{"compound": "substitutional Bi on the Ta site in amorphous Ta₅₀Si₂₀N₃₀", "system": "mean over sites", "method": "r²SCAN", "remark": "a learned potential made the glass", "Bader charge of Bi [e]": 0.29, "Bader volume of Bi [Å³]": 20.9, "magnetic moment of Bi [μB]": 0, "distance from Bi to its nearest atom [Å]": 2.44}
{"compound": "Cu", "space_group": "Fm-3m", "system": "Bi migration by the vacancy mechanism, on Cu's site, paired with a vacancy of Cu", "method": "r²SCAN", "Bader charge of Bi (in the lowest state) [e]": 0.19, "magnetic moment of Bi (in the lowest state) [μB]": 0, "relaxation volume (in the lowest state) [Å³]": 11.4, "shortest Bi-Cu distance (in the lowest state) [Å]": 2.59}
{"compound": "hexagonal Ti₃SiC₂", "space_group": "P6₃/mmc", "system": "vacancy-mediated bismuth diffusion, on Si's site, paired with a vacancy of Si", "method": "r²SCAN", "Bader charge of Bi (at the transition state) [e]": -0.99, "magnetic moment of Bi (at the transition state) [μB]": 0.04, "relaxation volume (at the transition state) [Å³]": 12.6, "shortest Bi-Ti distance (at the transition state) [Å]": 2.58, "shortest Bi-Si distance (at the transition state) [Å]": 2.69, "shortest Bi-C distance (at the transition state) [Å]": 3.26}